{"compound": "Ta2ScLuO8", "space_group": "P2", "method": "PBE", "d_min(O–first shell) [Å]": 1.904, "longest O–neighbour distance in the first coordination sphere [Å]": 2.274}
{"compound": "WSnO5", "space_group": "Pmc2_1", "system": "+1% (100) biaxial strain", "method": "PBEsol", "remark": "doubtful", "d_min(O–first shell) [Å]": 1.750}
{"compound": "WRb2O4", "space_group": "C2/m", "method": "PBEsol", "d_min(O–first shell) [Å]": 1.781, "longest O–neighbour distance in the first coordination sphere [Å]": 1.785}
{"compound": "high-temperature V3O5", "space_group": "C2/c", "method": "PBEsol", "d_min(O–first shell) [Å]": 1.836, "longest O–neighbour distance in the first coordination sphere [Å]": 2.109}
{"compound": "ZrOHCl", "space_group": "Pmm2", "system": "(001) in-plane biaxial strain of +1.6%, no out-of-plane cell relaxation", "method": "PBE", "remark": "doubtful", "d_min(O–first shell) [Å]": 0.989, "longest O–neighbour distance in the first coordination sphere [Å]": 0.989}
{"compound": "SnSi2O6", "space_group": "C2", "method": "LDA", "d_min(O–first shell) [Å]": 1.614, "longest O–neighbour distance in the first coordination sphere [Å]": 1.633}
{"compound": "SnC2O6", "space_group": "C2", "method": "PBEsol", "d_min(O–first shell) [Å]": 1.364, "longest O–neighbour distance in the first coordination sphere [Å]": 1.435}
{"compound": "WO3", "space_group": "P4/nmm", "system": "-4.5% (110) biaxial strain", "method": "PBE", "remark": "doubtful", "d_min(O–first shell) [Å]": 1.762}